compound & system & method & remark & result \\
\hline
the reaction Al(CH3CH(CH2)CH3)2(dmap)* → Al(CH3CH(CH2)CH3)2* + dmap* on Al/Cu-terminated η2-CuAl(001) (axes b < c < a) & dmap: 1-dimethylamino-2-propoxide & rev-vdW-DF2 & this method puts whole depositions too far uphill & energy change of the surface reaction, each species adsorbed on its own 0.38 eV \\
Al(CH$_3$)F$_2$* → Al(CH$_3$)F* + F* on the Al-terminated NiAl(100) surface & - & rev-vdW-DF2 & this method puts whole depositions too far uphill & energy change of the surface reaction, each species adsorbed on its own 0.12 eV \\
amorphous hydrogenated silicon-rich nitride (SiN:H) with 13 atomic percent hydrogen (simulation cell Si$_{52}$N$_{56}$H$_{16}$) & reaction Si-N + HCl → Si-Cl + H-N of one molecule with one Si-N bond, mean of representative bonds, n = 3 & PBE0-D3(BJ) on r2SCAN+rVV10 geometries & the same calculation in r2SCAN+rVV10 missed its lab check on reaction energies; the glass is a bond-switching model; many such bonds gave no path; at some sites the attacked bond doesn't fully break & E(product) − E(empty glass) − E(free molecule) 0.48 eV \\
the reaction Al(acac)* → Al* + acac* on Pt(111) & acac: acetylacetonate & rev-vdW-DF2 & this method puts whole depositions too far uphill & energy change of the surface reaction, each species adsorbed on its own 2.10 eV \\
elementary step Si$_2$H$_6$* → SiH$_3$SiH$_2$* + H* on the Cp-precovered (2.7 per nm²) Si-terminated CoSi$_2$(111) surface & periodic surface cell of 1.49 square nanometres & optB88-vdW//rev-vdW-DF2 & not checked against measurements; the layer rearranges into a higher form than its reference, and a lower one may exist; the search may have missed a lower arrangement of the layer & energy change of the surface reaction, each species adsorbed on its own -0.78 eV \\
Mo(110) surface, no adsorbates or surface termination groups & reaction Ti(NMe2)3* → Ti(NMe2)2* + NMe2* (further dissociation; following Ti(NMe2)4 → Ti(NMe2)3* + NMe2*; the grafted Ti is bonded to four Mo of the surface), 1.12 nm² simulation cell & r2SCAN+rVV10 & not checked against measurements & energy of reaction 0.41 eV \\
elementary step *H$_2$O + *O → 2 *OH over Ir(100) & - & optB88-vdW//rev-vdW-DF2 & not checked against measurements & energy change of the surface reaction, each species adsorbed on its own -0.47 eV \\
the reaction SiH4* → SiH3* + H* on Ru(0001) precovered with 11.8 F per nm² & 1.02 nm² cell & r2SCAN+rVV10//rev-vdW-DF2 & not checked against measurements; an adsorbed state may be short-lived & energy change of the surface reaction, each species adsorbed on its own 0.31 eV \\
CH$_3$CCHCCH$_2$* → CH$_3$CCHCCH* + H* on the Al-terminated Ni$_2$Al$_3$(10$\bar{1}$1) surface & - & optB88-vdW//rev-vdW-DF2 & not checked against measurements & energy change of the surface reaction, each species adsorbed on its own -0.10 eV \\
RuF₅* dissociation to RuF₄* + F* on the (100) face of Al-terminated RuAl carrying 5.6 CH₃ per nm² & 1.07 nm² cell & optB88-vdW//rev-vdW-DF2 & this method puts whole depositions too far uphill; the layer rearranges into a higher form than its reference, and a lower one may exist & energy change of the surface reaction, each species adsorbed on its own -1.67 eV \\
H loss from CHOH* to give HCO* and H* on the N-terminated (10$\bar{1}$1) facet of epsilon-TaN & - & optB88-vdW//rev-vdW-DF2 & not checked against measurements & energy change of the surface reaction, each species adsorbed on its own -2.00 eV \\
amorphous SrTiO3 & reaction Sr-O + HCl → Sr-Cl + H-O of one molecule with one Sr-O bond, at one 2.59 Å bond picked as typical, with the attacked Sr bonded to 7 O, and the leaving O to 1 Ti and 3 Sr at angles of 89°, 97° and 110° to the bond & r2SCAN on r2SCAN+rVV10 geometries & the same calculation in r2SCAN+rVV10 missed its lab check on reaction energies; a learned potential made the glass; other bonds change too; the search is unsure in glasses with a metal; the molecule falls apart with no barrier; includes a lasting rearrangement of the glass & E(product) − E(empty glass) − E(free molecule) -0.05 eV \\
fluorine-passivated Si(100)-2×1 surface with one fluorine atom on each dimer atom & etch step (*Si)SnF3 → *SiF + SnF2(g) (SnF2 leaving; once the site has reacted with 2 F2; Sn in place of the reacting Si atom), lateral cell size: 1.18 nm² & rev-vdW-DF2//r2SCAN+rVV10 & not checked against measurements; may include the relief of strain in an etched pit & ΔE (adsorbed products, before desorption) -1.02 eV \\
reaction Ti(N(CH3)2)Cl* → Ti(N(CH3)2)* + Cl* on Si/Ti-terminated Ti5Si3(0001) & - & r2SCAN+rVV10//rev-vdW-DF2 & this method puts whole depositions too far uphill; run without spin, with rev-vdW-DF2's change with spin added; the program warned about an electronic state & energy change of the surface reaction, each species adsorbed on its own -0.36 eV \\
reaction Ru(Me-amd)2(CO)2* → Ru(Me-amd)(CO)2* + Me-amd* on Ru/Si-terminated CsCl-type RuSi(110) & Me-amd: N,N'-dimethylacetamidinate & RPBE//rev-vdW-DF2 & this method puts whole depositions too far uphill & energy change of the surface reaction, each species adsorbed on its own -2.26 eV \\
H-passivated Si$_{0.25}$Ge$_{0.75}$(001)-2×1, except at the reaction site, pseudomorphic to Si with −3.0% in-plane strain & reaction Cl* + H* → HCl(g) (recombinative desorption) at neighbouring atoms of two dimers in one row (Si-Cl and Si-H), 2.36 nm² simulation cell & RPBE//r2SCAN+rVV10 & not checked against measurements; one random arrangement of the alloy & overall reaction energy, products separated 2.79 eV \\